Simulation summary

[ωB97X-D3(BJ)] transition structure for formation of WH(CH3)5 and GeH3CH3 via gas-phase ligand exchange of W(CH3)6 with GeH4, on the singlet potential energy surface: length of the forming Ge–C bond = 2.13 Å, Mayer bond order between the bond-forming Ge and C atoms = 0.70